A neutral S atom on Si's site in Si(001)-2x1:Br (2.36 nm² surface cell) was studied in HSE06-D3(BJ)//r2SCAN+rVV10 (remark: r2SCAN+rVV10 missed its lab check), where its E(layer 4, between dimer rows) − E(layer 9) equals 0.08 eV, its ΔE(9→4) under a dimer row, negative when favorable equals -0.14 eV and its segregation energy to the 6th atomic layer from the 9th (negative = energetically favored) equals -0.02 eV.